{"compound": "trigonal CsF6KP", "space_group": "P3m1", "method": "HSE06", "D(E) averaged from about 0.2 eV below to about 0.2 eV above EF [states/eV per atom]": 0.336}
{"compound": "trigonal Ga2Na2STe3", "space_group": "P3m1", "method": "r2SCAN+D3(BJ)", "D(E) averaged from about 0.2 eV below to about 0.2 eV above EF [states/eV per atom]": 0.808}
{"compound": "MgTiRhIn", "space_group": "F-43m", "method": "WC", "computed band-gap energy [eV]": 0.6}
{"compound": "ScGa5N6", "space_group": "P-4m2", "system": "on the lattice of ScAl5N6", "method": "HSE06", "computed band-gap energy [eV]": 3.5}
{"compound": "tetragonal magnesium boron nitride", "space_group": "P4/mmm", "system": "+0.8% isotropic strain within the (001) plane", "method": "MN12-SX", "computed lowest direct bandgap [eV]": 1.478}
{"compound": "HfZrMoN3", "space_group": "P63mc", "method": "HISS", "D(E) averaged from about 0.4 eV below to about 0.4 eV above EF [states/eV per atom]": 0.396}
{"compound": "WTaNbRu3", "space_group": "P4mm", "method": "r2SCAN", "out-of-plane (c-axis) ρλ product [10⁻¹⁶ Ω m²]": 16.76}
{"compound": "Mg6TeS4Se", "space_group": "Cm", "method": "B1WC", "computed band-gap energy [eV]": 3.8}